Calculated properties

compound; symmetry; system; method; energy relative to the unstrained cell [meV/atom]; mean in-plane stress, positive in tension [GPa]
ordered Sr0.5Ca0.5RuO3; I-42m, no. 121; biaxially strained by +3% in the (001) plane, cell otherwise fixed; SevenNet-l3i5 (machine-learned potential); 22.02; 9.402